Q: What does r²SCAN give for Si3Ge (P-4m2) with Tl on 2.08% of the Si sites (7.5×10²⁰ cm⁻³) (ordered alloy, periodic array of neutral dopants, site beside 2 Si and 2 Ge, at the undoped r2SCAN lattice, site symmetry mm2, no spin-orbit coupling) (remark: not checked against measurements; another form is close in energy, and other methods may prefer it)?
A: The free holes per dopant is 1.